Simulation summary

## Li3O4V [I4/mmm]
HSE results
formation energy per atom: -2.2 eV per atom